A neutral V_O center in rutile SnO2 (24-atom supercell) was studied in DFT-PBEsol, where its theoretical largest energy gap near the Fermi level equals 1.060 eV and its theoretical energy gap between occupied and unoccupied states equals 1.060 eV. Measurements on undoped SnO2 (P42/mnm) find a band gap of 3.6 eV (bulk).